amorphous In-Ga-Zn oxide (In:Ga:Zn = 2:1:3), Zn atom (bonded to 3 O; to 4 O without the defect; 2.94 Å from the defect) at interstitial H (charge -1; as H on metal; nearest metals Zn at 1.7 Å, In at 1.9 Å, Zn at 2.9 Å, Zn at 3.4 Å and Ga at 3.5 Å) | r2SCAN meta-GGA (remark: such values missed their lab check; a learned potential made the glass; usually not the lowest form at this charge; includes a lasting rearrangement of the glass) | C_Q(⁶⁷Zn): 54.2 MHz | asymmetry parameter η of the electric field gradient tensor: 0.55
amorphous In-Zn oxide (In:Zn = 1:5), Zn atom (bonded to 4 O at 1.92 to 1.99 Å), defect-free, quenched sample 3 | LAK on r²SCAN geometries (remark: such values missed their lab check; a learned potential made the glass) | C_Q(⁶⁷Zn): -9.6 MHz
a-Ga-Zn-O (cation ratio Ga:Zn = 1:5), Zn atom (bonded to 4 O; 3.50 Å from the defect) at interstitial H (charge +1; as a hydroxyl; nearest metals Ga at 2.5 Å, Zn at 2.6 Å, Zn at 2.9 Å, Zn at 2.9 Å and Zn at 3.0 Å) | r2SCAN meta-GGA (remark: such values missed their lab check; a learned potential made the glass) | C_Q(⁶⁷Zn): -13.1 MHz | asymmetry parameter η of the electric field gradient tensor: 0.82
a-In-Zn-O (cation ratio In:Zn = 1:2), Zn atom (bonded to 4 O; 3.51 Å from the defect) at interstitial H (charge +1; as a hydroxyl; nearest metals Zn at 2.3 Å, Zn at 2.5 Å, Zn at 2.5 Å, In at 2.6 Å and Zn at 2.7 Å) | r2SCAN meta-GGA (remark: such values missed their lab check; a learned potential made the glass) | C_Q(⁶⁷Zn): 17.4 MHz | asymmetry parameter η of the electric field gradient tensor: 0.68